First-principles data

Formula & Space group & Case & Functional & Remark & Result \\
\hline
C4H16B5NO11 & P1 & -0.75% biaxial strain in the (001) plane & HSE06+D3 & - & longest distance from B to its first shell of neighbours 1.476 Å \\
Tl2SeCl4Br2 & I4/mmm & - & PET-OMat-S (machine-learned potential) & - & volume 30.5 Å³/atom \\
ordered Cd0.5Zn0.5Se & P3m1, trigonal & - & DFT-r2SCAN & - & lowest optical phonon at the zone centre (negative if imaginary) 42.44 cm⁻¹ \\
MnCo2Sn & Fm-3m & +3% uniaxial strain along [110] & PBEsol+DMFT & - & largest lasting moment of a d shell in the paramagnet 3.525 μB; largest instantaneous moment of a d shell 3.679 μB \\
PbCoC2O6 & R-3m, rhombohedral & - & optB88-vdW & - & net moment 0.30 μB/atom \\
Ir4Mg3Si & I4/mmm, tetragonal & lattice fixed to that of Ir4Zn3Si & DFT-HSE06 & - & density of states within about 0.2 eV of the Fermi level 0.206 states/eV per atom; shear modulus (Hill average) 131.5 GPa; Young's modulus (Hill average) 333.6 GPa; elastic constant C11 431.3 GPa; elastic constant C12 151.6 GPa; elastic constant C13 155.6 GPa \\
Pd8Sn3Pb & Pm, monoclinic & uniaxially strained by -1% along [100] & DFT-r2SCAN & - & volume 17.2 Å³/atom \\
Lu2MnIr4As3 & P-4m2 & - & SevenNet-l3i5 (machine-learned potential) & not the ground state; doubtful: it relaxed to a cell whose proportions differ from the given one's by over 8% & volume 17.5 Å³/atom \\